DFT results

Within r2SCAN, orthorhombic Au$_{4}$InGaSn$_{2}$ (space group Imma) is found to have an optical dielectric constant (real part, 633 nm) of -28 and an ε$_{2}$ at 633 nm of 22.
tetragonal Ba$_{2}$MgZn$_{4}$Sn$_{3}$ (space group P-4m2) was studied in r2SCAN, where its optical dielectric constant (real part, 633 nm) equals 6.4 and its ε$_{2}$ at 633 nm equals 23.
hexagonal Sc$_{3}$CoRu$_{2}$Sn$_{3}$ (space group P-62m) was studied in r2SCAN, where its optical dielectric constant (real part, 633 nm) equals 7.1 and its ε$_{2}$ at 633 nm equals 18.
tetragonal Y$_{2}$Cu$_{2}$Zn (space group P4/mbm) was studied in r2SCAN, where its optical dielectric constant (real part, 633 nm) equals -8.3 and its ε$_{2}$ at 633 nm equals 11.
Within r2SCAN+rVV10, triclinic C$_{16}$H$_{8}$Br$_{6}$IS$_{12}$ (space group P-1) is found to have an optical dielectric constant (real part, 633 nm) of 5.1 and an ε$_{2}$ at 633 nm of 0.18.
tetragonal Ca$_{2}$MgSbN (space group P4/mmm) was studied in r2SCAN, where its optical dielectric constant (real part, 633 nm) equals 10 and its ε$_{2}$ at 633 nm equals 3.3.
orthorhombic ZrPdSb (space group Pnma) was studied in r2SCAN, where its optical dielectric constant (real part, 633 nm) equals 7.4 and its ε$_{2}$ at 633 nm equals 18.
Within r2SCAN, orthorhombic Th$_{2}$Au$_{3}$Zn (space group Imm2) is found to have an optical dielectric constant (real part, 633 nm) of -8.4 and an ε$_{2}$ at 633 nm of 22.